Relaxed structures from a DFT study of cyclo[C(CH2CH)CHCHCHCH] adsorbed on Ir(100)

They can include metastable forms and reference structures, such as a clean host or a free molecule. Learned potentials proposed many of the starting structures, and made any amorphous part.

A slab (C7H7Ir80), relaxed in rev-vdW-DF2 with the first 48 atoms held:
94
Lattice="10.9144 0 0 0 10.9144 0 0 0 25" pbc="T T F"
Ir 0 0 6
Ir 2.729 0 6
Ir 5.457 0 6
Ir 8.186 0 6
Ir 0 2.729 6
Ir 2.729 2.729 6
Ir 5.457 2.729 6
Ir 8.186 2.729 6
Ir 0 5.457 6
Ir 2.729 5.457 6
Ir 5.457 5.457 6
Ir 8.186 5.457 6
Ir 0 8.186 6
Ir 2.729 8.186 6
Ir 5.457 8.186 6
Ir 8.186 8.186 6
Ir 1.364 1.364 7.929
Ir 4.093 1.364 7.929
Ir 6.822 1.364 7.929
Ir 9.55 1.364 7.929
Ir 1.364 4.093 7.929
Ir 4.093 4.093 7.929
Ir 6.822 4.093 7.929
Ir 9.55 4.093 7.929
Ir 1.364 6.822 7.929
Ir 4.093 6.822 7.929
Ir 6.822 6.822 7.929
Ir 9.55 6.822 7.929
Ir 1.364 9.55 7.929
Ir 4.093 9.55 7.929
Ir 6.822 9.55 7.929
Ir 9.55 9.55 7.929
Ir 0 0 9.859
Ir 2.729 0 9.859
Ir 5.457 0 9.859
Ir 8.186 0 9.859
Ir 0 2.729 9.859
Ir 2.729 2.729 9.859
Ir 5.457 2.729 9.859
Ir 8.186 2.729 9.859
Ir 0 5.457 9.859
Ir 2.729 5.457 9.859
Ir 5.457 5.457 9.859
Ir 8.186 5.457 9.859
Ir 0 8.186 9.859
Ir 2.729 8.186 9.859
Ir 5.457 8.186 9.859
Ir 8.186 8.186 9.859
Ir 1.365 1.356 11.818
Ir 4.1 1.365 11.831
Ir 6.822 1.375 11.84
Ir 9.544 1.363 11.829
Ir 1.364 4.095 11.808
Ir 4.094 4.095 11.823
Ir 6.821 4.09 11.812
Ir 9.549 4.094 11.822
Ir 1.364 6.828 11.808
Ir 4.086 6.822 11.816
Ir 6.822 6.822 11.823
Ir 9.557 6.822 11.815
Ir 4.088 9.548 11.819
Ir 9.554 9.549 11.82
Ir 1.364 9.557 11.822
Ir 6.822 9.552 11.821
Ir 0.022 2.73 13.632
Ir 2.706 2.73 13.632
Ir 0.015 5.463 13.638
Ir 2.712 5.464 13.638
Ir 0.002 8.185 13.638
Ir 2.727 8.184 13.638
Ir 5.45 8.183 13.632
Ir 8.193 8.183 13.632
Ir 2.735 10.913 13.646
Ir 10.907 10.913 13.646
Ir 5.414 2.741 13.701
Ir 8.228 2.744 13.694
Ir 5.464 5.457 13.678
Ir 8.179 5.456 13.678
Ir 5.476 10.899 13.712
Ir 8.165 10.9 13.716
C 6.816 0.034 15.312
C 7.992 3.431 15.723
C 5.627 3.454 15.734
C 6.069 4.878 15.664
C 7.576 4.864 15.661
C 6.799 2.594 15.775
H 6.821 9.989 15.854
C 6.793 1.181 16.304
H 8.897 3.139 16.264
H 4.71 3.179 16.262
H 5.572 5.602 16.322
H 8.087 5.575 16.323
H 5.894 1.058 16.939
H 7.666 1.066 16.976

A slab (C7H7Ir80), relaxed in rev-vdW-DF2 with the first 48 atoms held:
94
Lattice="10.9144 0 0 0 10.9144 0 0 0 25" pbc="T T F"
Ir 0 0 6
Ir 2.729 0 6
Ir 5.457 0 6
Ir 8.186 0 6
Ir 0 2.729 6
Ir 2.729 2.729 6
Ir 5.457 2.729 6
Ir 8.186 2.729 6
Ir 0 5.457 6
Ir 2.729 5.457 6
Ir 5.457 5.457 6
Ir 8.186 5.457 6
Ir 0 8.186 6
Ir 2.729 8.186 6
Ir 5.457 8.186 6
Ir 8.186 8.186 6
Ir 1.364 1.364 7.929
Ir 4.093 1.364 7.929
Ir 6.822 1.364 7.929
Ir 9.55 1.364 7.929
Ir 1.364 4.093 7.929
Ir 4.093 4.093 7.929
Ir 6.822 4.093 7.929
Ir 9.55 4.093 7.929
Ir 1.364 6.822 7.929
Ir 4.093 6.822 7.929
Ir 6.822 6.822 7.929
Ir 9.55 6.822 7.929
Ir 1.364 9.55 7.929
Ir 4.093 9.55 7.929
Ir 6.822 9.55 7.929
Ir 9.55 9.55 7.929
Ir 0 0 9.859
Ir 2.729 0 9.859
Ir 5.457 0 9.859
Ir 8.186 0 9.859
Ir 0 2.729 9.859
Ir 2.729 2.729 9.859
Ir 5.457 2.729 9.859
Ir 8.186 2.729 9.859
Ir 0 5.457 9.859
Ir 2.729 5.457 9.859
Ir 5.457 5.457 9.859
Ir 8.186 5.457 9.859
Ir 0 8.186 9.859
Ir 2.729 8.186 9.859
Ir 5.457 8.186 9.859
Ir 8.186 8.186 9.859
Ir 1.366 1.369 11.815
Ir 4.093 1.368 11.806
Ir 6.826 1.362 11.83
Ir 9.542 1.367 11.827
Ir 1.366 4.092 11.802
Ir 4.09 4.09 11.799
Ir 6.818 4.097 11.812
Ir 9.553 4.095 11.811
Ir 1.358 6.827 11.82
Ir 4.093 6.821 11.806
Ir 6.831 6.84 11.849
Ir 6.836 9.545 11.848
Ir 9.545 9.544 11.818
Ir 1.361 9.553 11.815
Ir 4.093 9.556 11.799
Ir 9.547 6.831 11.852
Ir 2.745 0.004 13.631
Ir 5.435 0.007 13.639
Ir 0.006 2.748 13.634
Ir 2.731 2.734 13.632
Ir 5.454 2.728 13.634
Ir 8.187 2.756 13.638
Ir 0.02 5.437 13.636
Ir 5.419 5.439 13.621
Ir 2.725 5.458 13.631
Ir 2.741 8.19 13.628
Ir 5.406 8.195 13.636
Ir 0.005 0.002 13.658
Ir 8.201 0.013 13.687
Ir 8.177 5.431 13.699
Ir 0.029 8.204 13.691
Ir 8.106 8.15 13.914
C 7.875 6.544 15.348
C 10.631 8.907 15.72
C 10.419 10.394 15.661
C 8.934 10.631 15.701
H 6.873 6.499 15.799
C 9.311 8.297 15.886
C 8.293 9.318 15.859
H 9.869 6.238 16.2
H 0.137 0.108 16.3
H 8.559 0.572 16.271
C 8.988 6.89 16.326
H 0.563 8.51 16.292
H 7.312 9.206 16.324
H 8.67 6.856 17.383
